* ordered MnSe<sub>0.5</sub>Te<sub>0.5</sub> (space group #187): rev-vdW-DF2 magnetic moment per atom 0.00 Bohr magnetons per atom
* HfZrTiN3 (space group Imm2), +1.5% uniaxial strain along [100]: SevenNet-l3i5 (machine-learned potential) strain energy E<sub>s</sub> 2.315 meV atom⁻¹, tension-positive uniaxial stress 4.391 GPa
* Sr<sub>2</sub>GeMnO<sub>6</sub> (space group #164), under 3 GPa: DFT (PBEsol) (remark: not the ground state) magnetic moment per atom 0.30 Bohr magnetons per atom
* Mg3SSeTe (space group P3m1): DFT (PBE) computed bandgap 1.53 eV